r²SCAN run on RbB5C7N4 (P3m1) finished: V/N = 11 Å³ per atom